Computed values

1. amorphous Si40Al31Hf29 oxynitride with 26% N: r²SCAN+rVV10 (remark: a learned potential made the glass; this method failed its lab check; its conductivities tend to be low) Allen–Feldman thermal conductivity κAF at 300 K 0.777 W/m·K, thermal diffusivity a (T = 300 K) 0.360 mm²/s
2. 67HfO2-20ZrO2-13SiO2 glass (mol%): r²SCAN+rVV10 (remark: a learned potential made the glass) material density 7.75 g cm⁻³